When Ti3Ni2 in P-3m1, #164 (same cell size and shape as Al3Ni2) is calculated with r²SCAN, the magnetic moment is 0.50 μB/atom. We ran PBEsol on VAlN2 in P-4m2 and found that its magnetic moment is 0.40 μB/atom.